Calculated properties

r2SCAN meta-GGA predicts that V2GaC MAX phase has a bulk modulus of 189 GPa.

r2SCAN meta-GGA gives MgInCr4Se8 (F-43m) a bulk modulus of 66 GPa.

r2SCAN meta-GGA predicts that Ca2Ni3Ge2 (Pmma) has a bulk modulus of 84 GPa.

r2SCAN meta-GGA predicts that tetragonal Hf2FeAg (P4/mmm, no. 123) has a bulk modulus of 127 GPa.

r2SCAN meta-GGA predicts that orthorhombic BaTm2O4 (Pnma, no. 62) has a bulk modulus of 136 GPa.

r2SCAN meta-GGA predicts that orthorhombic K3ErSi3O8(OH)2 (Pnma, no. 62) has a bulk modulus of 56 GPa.

r²SCAN+rVV10 predicts that monoclinic NiP2Se6 (C2, no. 5) has a bulk modulus of 26 GPa.

r2SCAN meta-GGA predicts that tetragonal ErZrSb (I4/mmm, no. 139) has a bulk modulus of 84 GPa.

r2SCAN meta-GGA gives orthorhombic UIrSi (Pnma, no. 62) a bulk modulus of 161 GPa.

r²SCAN+rVV10 predicts that C16H14Cl2N2O2 (P-1) has a bulk modulus of 15 GPa.

r2SCAN meta-GGA gives orthorhombic CaLaRh2Al4 (Amm2, no. 38) a bulk modulus of 73 GPa.

r²SCAN+U gives trigonal NiVAsO6 (P-31c, no. 163) a bulk modulus of 166 GPa.